Q: What does r²SCAN+U give for GeNi3O16V4 (P-1, #2)?
A: The shear modulus G is 60 GPa and the Young's modulus E is 150 GPa.

Task: estimate the r2SCAN result for the (100) face of ordered GeTe0.4S1.6 (I-4, #82).
Answer: ionization potential 6.23 eV

Task: estimate the r2SCAN result for the (201) surface of ScFe4P2 (P42/mnm).
Answer: E_surf 1.75 J/m^2

Q: What does r²SCAN+rVV10 give for the (010) face of FeRu2Te3Zr3 (Imm2, #44)?
A: The ionization energy (IE) calculated with a semilocal XC functional is 3.83 eV and the electron affinity at the semilocal level is 2.47 eV.

Task: estimate the r2SCAN result for Li15MnO8 (Pmm2, #25).
Answer: V/N 9.7 Å³ per atom

Task: estimate the r2SCAN result for He in an interstitial position (He_i) in MoNb4O13 (Pm, #6).
Answer: single-atom helium binding energy in the host -0.08 eV, excess volume of the cell with one added He atom over the pristine cell 0.7 Å^3 and Δμ_tot of the cell upon incorporation of a single He atom 0.00 μ_B

Q: What does r²SCAN+U+rVV10 give for O5V2 (C2/m, #12)?
A: The shear modulus G is 59 GPa and the Young's modulus E is 148 GPa.

Q: What does HSE06 give for Nb2O7Sn2 (C2/m, #12)?
A: The theoretical minimum direct band gap is 3.06 eV, the ρ_calc is 5.57 g/cm^3 and the ΔE vs. competing phases is 98 meV/atom.

Q: What does r2SCAN give for Cu3Zn14Zr3 (Im-3, #204)?
A: The ρ_calc is 7.51 g/cm^3, the ΔE vs. competing phases is 12 meV/atom, the cohesive energy per atom is 2.70 eV/atom and the D(EF) is 0.25 per eV per atom.

Q: What does PET-MAD corrected by r²SCAN, by classical dynamics at 300 K give for C2TaTi (I4_1/amd, #141) (temperature: 1600)?
A: The linear expansion coefficient α at 300 K from MD with a DFT-corrected force field is 7.7 10⁻⁶/K.

Q: What does r²SCAN+rVV10 give for Cs2MgSiTe4 (I-42m, #121)?
A: The E_f is -0.90 eV/atom.

Task: estimate the r2SCAN result for the (116) surface of Zr2Co2Ga3Al7 (I4mm) (no spin).
Answer: E_surf 1.57 J/m^2

Q: What does r2SCAN give for BiInSn6Te8 (Pm, #6)?
A: The V/N is 32.9 Å³ per atom.

Q: What does r²SCAN+rVV10 give for ISb3Zn2 (C2/c, #15)?
A: The total magnetic moment per atom is 0.00 μB per atom.

Q: What does r2SCAN give for Hg2NTi2 (P-3m1, #164)?
A: The V/N is 15.6 Å³ per atom.

Task: estimate the HSE06 result for marcasite-type As2Ru (Pnnm, #58).
Answer: theoretical minimum direct band gap 1.59 eV, ρ_calc 8.41 g/cm^3 and ΔE vs. competing phases -156 meV/atom
Experimentally, it has a density of 8.25 g/cm³ (marcasite, from X-ray cell).

Q: What does r2SCAN give for the (001) face of HfPd3Zr2 (P4mm, #99) (slab: large)?
A: The ΔE_H* (r2SCAN) is -0.42 eV.

Q: What does r2SCAN give for the (100) face of B2CaO4 (I-4, #82)?
A: The ionization potential is 6.96 eV.

Task: estimate the HSE06 result for K3AgMg4(AsO4)2(PO4)2·4H2O (P1, #1).
Answer: V/N 11.6 Å³ per atom

Q: What does r2SCAN give for Co2FeSi3 (P2_12_12_1, #19)?
A: The E_f is -0.42 eV/atom.

Task: estimate the r2SCAN result for the (010) face of Cd6Mg14Se35TeZn14 (Cm, #8).
Answer: E_surf 0.35 J/m^2

Task: estimate the HSE06+D3 result for BiI2Li4SbSr2 (R3m, #160).
Answer: theoretical minimum direct band gap 2.64 eV, theoretical band-gap energy (incl. SOC) 0.99 eV, ρ_calc 4.69 g/cm^3 and ΔE vs. competing phases 33 meV/atom

Q: What does r2SCAN give for the (101) face of In4IrSr (Pmma, #51)?
A: The E_surf is 0.89 J/m^2.

Q: What does r²SCAN (on a learned potential's structures, which DFT didn't relax again where its forces were small, with any size correction from that potential's own relaxations) give for Ba3Ga3Ge2NbO14 (P321, #150) (ion: H, by: interstitial, directions: 1)?
A: The hydrogen interstitial migration energy along the most favorable pathway is 0.43 eV.